Re adatom on free-standing 1H-TaS2 monolayer with a Ta monovacancy was studied in rev-vdW-DF2 (remark: the same calculation in r2SCAN+rVV10 missed its lab check), where its energy at the most stable site relative to bulk Re equals -4.62 eV and its energy of the lowest-energy site referenced to the adatom on the pristine sheet equals -6.47 eV. Within r²SCAN+rVV10, Re single atom on defective free-standing graphene with one C vacancy (remark: this method missed its lab check) is found to have an energy at the most stable site relative to bulk Re of -0.17 eV, an energy relative to bulk Re at the transition state for passing through of 3.50 eV, an energy of the lowest-energy site referenced to the adatom on the pristine sheet of -7.97 eV and an E_TS for penetration vs. adatom on the pristine sheet of -4.29 eV.